Computed values

We ran HSE06 hybrid DFT on the hydrogen–lanthanum complex (H_i–La_Hf) in baddeleyite-type hafnium(IV) oxide (spin magnetic moments of 1 and 0 μB in charge states -1 and -2, respectively, metastable in charge state -1) (remark: one charge is never the lowest (negative U); the host also self-traps holes; such barriers missed their lab check, and real ones can be far lower) and found that its Eb,p (classical, CC diagram, q = -2 before capture) is 0.33 eV and its Marcus activation energy for hole capture by the defect in charge state -2 is 0.07 eV.

When the gas-phase dissociative electron attachment e⁻ + SeH(NHMe) → Se(NHMe)⁻ + H is calculated with ωB97M-V//ωB97X-D3(BJ) (remark: not checked against measurements), the thermochemical onset at 0 K is 1.40 eV.

When an O atom (bonded to 2 In and 2 Zn; 3.16 Å from the defect) at an O vacancy (charge 0; the missing O was bonded to 3 In and 1 Zn; nearest metals In at 1.5 Å, In at 2.0 Å, In at 2.4 Å, Zn at 2.5 Å and Zn at 3.1 Å) in amorphous InGaZnO4 (a-InGaZnO4) is calculated with r2SCAN meta-GGA (remark: not checked against measurements; a learned potential made the glass; with the core hole its sign may differ), the initial-state chemical shift of the O 1s binding energy from its mean in the defect-free film is 0.19 eV and the O 1s binding energy shift without final-state effects, relative to the same atom in the absence of the defect is 0.27 eV.

We ran r²SCAN+rVV10 on the reaction Si-N + H2O → Si-OH + H-N of one molecule with one Si-N bond in non-crystalline Si4O5N2 (one typical site, r(Si–N) = 1.73 Å, CN of attacked Si = 2 O + 2 N, CN of leaving N = 3 Si, θ(Si–N–Si) = 107°, 129° from the reacting bond) (remark: this method missed its lab check on reaction energies; a learned potential made the glass; the attacked bond doesn't fully break) and found that its change in Gibbs free energy on reaction at 1 bar per gaseous species and 25 °C is 1.36 eV, its change in Gibbs free energy on reaction at 1 bar per gaseous species and 400 °C is 2.00 eV and its change in Gibbs free energy on reaction at 1 bar per gaseous species and 900 °C is 2.82 eV.

We ran PBEsol on r²SCAN geometries on a magnesium substitutional on aluminum in CuAl2 (copper dialuminide) (I4/mcm, tetragonal) (remark: not checked against measurements) and found that its heat of solution of magnesium (references: bulk Mg and bulk Al) is 0.21 eV.

We ran rev-vdW-DF2//r²SCAN+rVV10 on the etch step (*N)2SiF2 + MeOH(g) → (*N)SiF2(OCH3) + *NH (MeOH breaking the Si-N back bond; once the site has reacted with 1 HF; the site also has a dative bond to *NH2) on β-Si3N4(0001) surface with 6.0 NH2 groups and 6.0 NH groups per nm² (computational cell spanning 1.50 nm² in the surface plane) (remark: r2SCAN+rVV10 missed its lab check on barriers; other bonds change too) and found that its backward barrier is 2.32 eV.

We ran transition-state theory with Eckart tunneling on CCSD(T)//ωB97X-D3(BJ) on the vapor-phase conversion of Ni(CO)3 into NiH(CH3)(CO)3 via CH4 oxidative addition (remark: the same calculation in ωB97M-V missed its lab check on rates; a large T1 diagnostic; a far lower saddle may exist; may be far slower at low pressure; its basis overbinds saddles with such heavy atoms, so the barrier is probably too low) and found that its log₁₀[k∞(100 °C)/(cm³ molec⁻¹ s⁻¹)] is -40.9, its log₁₀[k∞(200 °C)/(cm³ molec⁻¹ s⁻¹)] is -34.9, its log₁₀[k∞(300 °C)/(cm³ molec⁻¹ s⁻¹)] is -31.0 and its log₁₀[k∞(400 °C)/(cm³ molec⁻¹ s⁻¹)] is -28.2.

When the etch step *Ir + *OH + HCl(g) → *Ir-Cl + H2O(g) (HCl turning OH into H2O; once the site has reacted with 1 HCl) on Ir(111), with a quarter layer of O in fcc hollows (2×2) (simulation cell with a 1.02 nm² cross-section parallel to the surface) is calculated with RPBE//r²SCAN+rVV10 (remark: not checked against measurements; a better way to the gas may need less; no saddle was found), the highest overall barrier between any state and a later state, with the desorption step counted is 0.31 eV.

We ran rev-vdW-DF2 on a (110)-oriented surface of Mo3Si (trimolybdenum silicide) (Pm-3n, cubic) (outer planes as cut: Mo2/Mo2/Mo2/Si2 at depths of 0.0/0.9/1.7/2.6 Å) (remark: not checked against measurements) and found that its surface energy (at mid-range chemical potentials) is 3.60 J/m^2, its surface energy (Si-poor limit) is 3.49 J/m^2 and its surface energy (Si-rich limit) is 3.72 J/m^2.

We ran ωB97M-V/SMD//B3LYP-D4 on the aqueous cleavage of the Si-O bond of Si(CH3)2(OSi(CH3)3)-OSi(CH3)3 by acid hydrolysis with H3O⁺ (direct mechanism with no adduct intermediate, 3 additional explicit waters, etchant concentration 1 mol/L) (remark: this method missed its lab check; the change with temperature is unreliable; the vibrations don't confirm a saddle; probably too high, as the hydronium must stay beside the bond) and found that its ΔG‡ at 80 °C (maximum rise in G from the reactants or any prior minimum) is 98.4 kJ mol⁻¹, its log10 of the reaction rate per bond in 1/s from the Eyring equation at 80 °C with 1 M etchant is -1.7, its ΔG‡ at 160 °C (maximum rise in G from the reactants or any prior minimum) is 114.0 kJ mol⁻¹ and its log10 of the reaction rate per bond in 1/s from the Eyring equation at 160 °C with 1 M etchant is -0.8.

When the hydrogen–carbon complex (H_i–C_Si) in alpha-quartz silicon(IV) oxide (charge 0, spin 1/2, about C1 symmetry, nucleus: Si with 4 O at 1.61 to 1.65 Å, 2.66 Å from the atom with the most spin) is calculated with HSE06 hybrid DFT (remark: this charge is never the stable one), the Voronoi spin population of the atom is 0.004 electrons, the site-projected net spin of s character (PAW sphere) is 0.001 electrons, the PAW-sphere p spin population of the atom is 0.002 electrons and the d contribution to the site's PAW-sphere spin magnetisation is 0.001 electrons.

We ran r²SCAN+rVV10 on In and Y co-doped wurtzite AlN (16.7% and 16.7% of cation sites, respectively) (0 GPa, Al32In8Y8N48 quasirandom supercell, single configuration) and found that its effective coordination of Al atoms is 4.0, its average bond length of Al is 1.915 angstrom, its effective coordination of In atoms is 4.0, its average bond length of In is 2.142 angstrom, its effective coordination of Y atoms is 4.0 and its average bond length of Y is 2.216 angstrom.

When an O atom (bonded to 2 In and 1 Ga; 2.65 Å from the defect) at an O vacancy (charge +2; the missing O was bonded to 3 In and 1 Ga; nearest metals In at 2.2 Å, Ga at 2.3 Å, In at 2.5 Å, In at 2.6 Å and Ga at 3.8 Å) in amorphous ternary oxide containing indium and gallium in a mole ratio of 1 to 1 is calculated with LAK on r²SCAN geometries (remark: such values missed their lab check; a learned potential made the glass), the nuclear quadrupole coupling constant C_Q of ¹⁷O is 5.95 MHz.

We ran ωB97X-D3(BJ) on gaseous In(C5Me5)Me2⁺ (doublet, cation of: dimethyl(pentamethylcyclopentadienyl)indium) and found that its zero-point energy is 7.999 eV.

When an isolated Si adatom on Ta(110) is calculated with transition-state theory on RPBE with r²SCAN+rVV10's prefactor (remark: the same calculation in r2SCAN+rVV10 missed its lab check on barriers), the hopping rate per path in the easiest direction at 25 °C is 1.5 s⁻¹, the hopping rate per path in the easiest direction at 100 °C is 520 s⁻¹, the hopping rate per path in the easiest direction at 250 °C is 420000 s⁻¹ and the hopping rate per path in the easiest direction at 400 °C is 1.7e+07 s⁻¹.

When a regular Ga-O bond near the interface of amorphous Al2O3 on amorphous In3GaZn2O8 (0.4 Å into the amorphous Al2O3 from interface 1, total charge 0, reaction: Ga-O + NH3 → Ga-NH2 + H-O) is calculated with HISS (remark: one path at one site in one model; a doubtful saddle; no saddle lies above both ends; the products have a lower arrangement; not checked against measurements), the backward barrier is 0.00 eV.

We ran r²SCAN on r²SCAN+rVV10 geometries on a surface Si atom (bonded to 3 Si, and to Hf of the adsorbate; 0.1 Å above the adsorbate-free surface's top heavy atom) beside the adsorbed product of the step Si-H* + Hf(OMe)4 → Si-Hf(OMe)3* + MeOH on H/Si(100)-(2×1) (1 ML, one H per dimer atom) (surface coverage 0.85 nm⁻²) (remark: the product may have lower forms) and found that its ground-state Bader charge of Si is -0.22 e and its QTAIM charge of Si in the presence of the core hole, including the hole's charge is -1.41 e.

Experiment gives SiC (4H, P63mc) a defect level above the valence band of 0.2 eV (for Al, acceptor). When an aluminum substitutional on silicon in 4H-carborundum (P6_3mc, hexagonal) (lowest-energy configuration for each charge state) is calculated with DD-r²SCAN (remark: not checked against measurements), the trap level Et − Ev (−1/0) is 0.37 eV, the pressure coefficient of ε(0/-1) − EV is 1 meV/GPa and the ∂(E_CBM − ε(0/-1))/∂P is 2 meV/GPa.

When a Mo atom (in ClMoO; bonded to O and Cl, and to 3 Mo of the surface) of reacted MoOCl4 (split into ClMoO (on Mo) and 3 × Cl (on Mo)) on bare Mo(110) (coverage 0.89 per nm²) is calculated with RPBE ΔSCF on r²SCAN+rVV10 geometries (remark: not checked against measurements; other products may be lower; less sure for a transition metal in a compound), the Mo 3d5/2 core-level shift relative to Mo bonded to O and 4 Cl in gas-phase MoOCl4, with the work function of the adsorbate-free surface added is -7.62 eV.

We ran B3LYP-D4/C-PCM with 12 explicit outer waters on [Co(N2H4)(H2O)5]²⁺ in aqueous solution (octahedral, quartet, ligand bound by 1 amine N; ligand, in any protonation state: hydrazine) and found that its average distance from cobalt to the coordinated amino nitrogen is 2.156 angstrom, its average Co–OH₂ bond length is 2.153 angstrom, its number of hydrogen bonds donated to outer-sphere water molecules is 11 and its H-bond count with outer waters (solute as acceptor) is 5.

We ran PBE0-D3(BJ)//ωB97X-D3(BJ) on the gas-phase dissociative ionization e⁻ + GeMe(OH)2 → Ge(OH)2⁺ + CH3 + 2 e⁻ (remark: not checked against measurements) and found that its thermochemical onset at 0 K is 10.64 eV.

When the aqueous cleavage of the Y-O bond of Y(OH)2(H2O)-OY(OH)2(H2O) (a cluster model of Y2O3) by HCl (3 further explicit waters, etchant at 1 mol/L, its parts already together, a path on which the metal first binds the new group) is calculated with B3LYP-D4/C-PCM (remark: this method missed its lab check; the metal has fewer neighbors than in many solids, so may react far more easily than its film; the metal may hold too few waters; ωB97M-V's barriers on metals are below measured ones; forms with a further bridge, which can be much lower, were left out), the free energy difference at 25 °C between the two points that fix the ωB97M-V barrier (upper minus lower) is 51.0 kJ mol⁻¹.

We ran r²SCAN on HSE06 geometries on the hydrogen–hydrogen complex (H_i–H_i) in A-lanthanum sesquioxide (charge state -1, total spin 1/2, approximate point group C2) (remark: this charge is never the stable one) and found that its total spin population on the H atoms is 0.62 electrons, its total spin population on the La atoms is 0.00 electrons and its total spin population on the O atoms is 0.37 electrons.

We ran binary-encounter-Bethe (BEB) theory on Hartree-Fock orbitals with an ωB97M-V threshold on gaseous Si(allyl)H3 (name: (allyl)silane) (remark: not checked against measurements) and found that its σ_ion (total, electron impact, 70 eV) is 11.5 Å², its σ_ion (total, electron impact, 100 eV) is 11.0 Å², its σ_ion (total, electron impact, 200 eV) is 8.52 Å², its σ_ion (total, electron impact, 500 eV) is 4.88 Å² and its σ_ion (total, electron impact, 1000 eV) is 2.93 Å².